Computed values

La2Pt4AuP3 (space group P-4m2) by r2SCAN → DOS at the Fermi level 0.50 per eV per atom
ungemachite (K3Na8Fe(NO3)2(SO4)6·6H2O) by r²SCAN+U+rVV10 → main component V_zz of the EFG tensor at K -1.43 ×10²¹ V/m², K quadrupolar asymmetry parameter η_Q 0.43, size of the K NMR quadrupolar coupling C_Q 2.09 MHz, frequency of the uppermost K NQR line 1.08 MHz, main component V_zz of the EFG tensor at Fe 0.27 ×10²¹ V/m², Fe quadrupolar asymmetry parameter η_Q 0.00
Y2MgAl2 (space group Cmmm) by r2SCAN → number of 4d electrons per yttrium atom in filled states 2.3, occupied Y 4d band center relative to the Fermi level -1.36 eV, number of 3p electrons per aluminum atom in filled states 2.4, occupied Al 3p band center relative to the Fermi level -2.25 eV
orthorhombic NbO(PO4) (space group Pna21, No. 33) by r2SCAN → c-axis electron effective mass 0.37 mₑ, electron effective mass along the b axis 28 mₑ, electron effective mass along [100] 49 mₑ